DFT results

CaFe2O4 (P2/m) by r2SCAN => magnetic moment 0.00 μB/atom
CsHf2Se6 (#71) by r2SCAN+rVV10 => magnetic moment 0.00 μB/atom
AlHSiO4 (P2/m) by PBE => magnetic moment 0.00 μB/atom
marcasite-type OsSb2 by rev-vdW-DF2 => magnetic moment 0.00 μB/atom